Simulation summary

When an O atom (bonded to 2 In and 2 Ga at 1.89 to 2.49 Å) in amorphous In-Ga oxide (In:Ga = 2:1) (defect-free, quenched sample 6) is calculated with r²SCAN (remark: such values missed their lab check; a learned potential made the glass), the quadrupole coupling C_Q of ¹⁷O is 3.41 MHz and the field-gradient asymmetry η is 0.56.
We ran GGA-PBEsol on monoclinic (P21/c) ZrO2 with Al on 3.12% of the cation sites and Cl on 1.56% of the anion sites (stress-free, one quasi-random Zr31AlO63Cl cell) (remark: not checked against measurements) and found that its shortest edge of the pseudocubic cell is 5.136 Å, its middle edge of the pseudocubic cell is 5.199 Å and its longest edge of the pseudocubic cell is 5.322 Å.
When the reaction P-O + H2S → P-SH + H-O of one molecule with one P-O bond in phosphosilicate glass with one P to eight Si (modelled as Si32P4O74) (at one 1.55 Å bond picked as typical, with the attacked P bonded to 4 O, and the leaving O to 1 P and 1 Si at an angle of 152° to the bond) is calculated with r2SCAN on r2SCAN+rVV10 geometries (remark: the same calculation in r2SCAN+rVV10 missed its lab check on reaction energies; the glass is a bond-switching model), the reaction energy (from the free gas and the empty glass, negative if favourable) is 1.08 eV.
We ran r2SCAN+rVV10 on polar orthorhombic (Pca21) HfO2 with Ba on 6.25% of the cation sites and compensating vacancies on 3.12% of the O sites ((111) film at +2% biaxial strain, one quasi-random Hf30Ba2O62 cell, single domain, axis 1 the long one and 3 along the polarization as counted from fluorite) (remark: functionals disagree widely) and found that its clamped-ion piezoelectric constant e33 is 0.42 C/m² and its internal-strain part of the piezoelectric constant e33 is -1.72 C/m².